First-principles data

* trigonal LuPdSn (space group P31m, no. 157): DFT-r2SCAN density of states within about 0.4 eV of the Fermi energy 0.377 states/eV per atom
* indium(III) nitride, neutral N monovacancy, In-rich environment, 36 atoms per supercell: DFT-PBEsol energy of formation 1.50 eV
* trigonal Pt₂In₃ (space group P3̄m1, no. 164), Pd-for-Pt substitution, on 1 of 18 sublattice sites: DFT-r2SCAN substitutional energy 0.09 eV
* double perovskite Sr₂CeIrO₆, neutral Sr-on-Ir antisite defect, 40-atom simulation cell: DFT-HSE06 (remark: doubtful: differences from other cells or methods may come from unequal k-meshes, smearings or other settings) maximum atom-resolved spin moment 0.878 μB
* orthorhombic CuBi (space group Pmma, no. 51): DFT (LDA) density of states within about 0.2 eV of the Fermi energy 0.337 states/eV per atom
* Lu2BiO2 (space group I4/mmm): MACE-MPA-0 (machine-learned potential) formation energy per atom -2.79 eV/atom
* orthorhombic LaNi₂SbN (space group Cmcm, no. 63): DFT-r2SCAN density of states within about 0.4 eV of the Fermi energy 0.652 states/eV per atom, G_VRH 54.61 GPa, Hill Young's modulus EH 143.3 GPa, ν (Hill average) 0.312, polycrystalline longitudinal elastic wave velocity vl 5.000 km/s, S-wave velocity of the polycrystalline material 2.614 km/s
* tetragonal YPd₄Sb₂ (space group P4₂/mnm, no. 136), (001)-oriented surface, t_film = 10.8 Å: DFT-PBEsol density of states within about 0.2 eV of the Fermi energy 0.590 states/eV per atom
* Pd2CuSn (space group P4/mmm), neutral Cu-on-Sn antisite, 32-atom cell: DFT-HSE06 density of states within about 0.4 eV of the Fermi energy 0.322 states/eV per atom
* triclinic In₃Al₃P₅As (space group P1, no. 1), Pb-for-In substitution (site 2 of 3), on 1 of 6 sublattice sites: AM05 (remark: doubtful: it includes the strain energy of another functional's geometry) substitutional energy 1.44 eV
* CsCdBr3 (space group P63/mmc), neutral Cd vacancy, 30-atom cell, from the pure elements: PET-OMat-S+D3(BJ) (machine-learned potential) energy of formation 4.12 eV
* Ir2Si (space group Pnma), (100) surface, 10.5 Å film: HSEsol (remark: doubtful: it includes the strain energy of another functional's geometry) surface energy γ 2.99 J m⁻²
* trigonal PdNi₂Au₃Sn₆ (space group P3̄m1, no. 164): DFT-HSE06 theoretical electronic band gap 0.00 eV
* Ag3Hg2In3Te6Se2 (space group P1): DFT-HSE06 V/N 32.9 Å3/atom
* monoclinic lanthanum monosilicide (space group P2₁/m, no. 11): DFT (LDA) density of states within about 0.4 eV of the Fermi energy 0.844 states/eV per atom
* Mg2Sc2MnS6, (110) film, about 10 Å thick (on the ordered crystal's own axes): DFT-HSE06 electron affinity (EA) 3.49 eV